GLLB-SC run on orthorhombic BaPbTi2O6 (Amm2) (remark: doubtful) finished: harmonic average of the effective mass of holes over crystal directions = 1.115 m_0
DFT (PBE) run on trigonal In2Ga5AlN8 (P3m1), +1.6% biaxial (0001) strain at constant perpendicular cell length finished: harmonic average of the effective mass of holes over crystal directions = 0.497 m_0, energy relative to the unstrained structure = 7.182 meV/atom, average of the two in-plane principal stresses (tension taken as positive) = 5.607 GPa
optB88-vdW run on orthorhombic BaTeF6 (Fdd2), +2% strain along the [010] axis, no transverse cell relaxation (remark: doubtful) finished: harmonic average of the effective mass of holes over crystal directions = 7.223 m_0
DFT (PBEsol) run on GdCl3 (P63/m), +2% uniaxial strain along [0001] (remark: doubtful) finished: harmonic average of the effective mass of holes over crystal directions = 1.836 m_0
DFT (PBE) run on PbFCl-type LaOCl, +1.5% biaxial strain parallel to (100) (remark: doubtful) finished: harmonic average of the effective mass of holes over crystal directions = 1.079 m_0
r2SCAN+D3(BJ) run on Sr2AlBiO6 (Fm-3m) (remark: doubtful) finished: harmonic average of the effective mass of holes over crystal directions = 0.999 m_0
LAK run on tetragonal Sr2TiHfO6 (I4/m) (remark: doubtful) finished: harmonic average of the effective mass of holes over crystal directions = 1.944 m_0
PW91 run on trigonal PbHg3Zn2S6 (P3m1) (remark: doubtful: the gap is so narrow that the bands may be inverted) finished: harmonic average of the effective mass of holes over crystal directions = 0.252 m_0
DFT (PBEsol) run on monoclinic Ga4Al2P5As (Cm), +2% biaxial strain parallel to (001) finished: harmonic average of the effective mass of holes over crystal directions = 0.282 m_0, energy relative to the unstrained structure = 7.381 meV/atom, average of the two in-plane principal stresses (tension taken as positive) = 2.884 GPa
PBEsol+D3(BJ)-ATM run on cubic KBaTiBiO6 (F-43m), at 12 GPa (remark: doubtful) finished: harmonic average of the effective mass of holes over crystal directions = 1.145 m_0
DFT (PBE) run on BaCd2P2 (P-3m1), +0.5% biaxial strain in the (11-20) plane finished: harmonic average of the effective mass of holes over crystal directions = 0.167 m_0, energy relative to the unstrained structure = 0.387 meV/atom, average of the two in-plane principal stresses (tension taken as positive) = 0.528 GPa
DFT (PBEsol) run on trigonal GaAlSb2 (P3m1) finished: harmonic average of the effective mass of holes over crystal directions = 0.084 m_0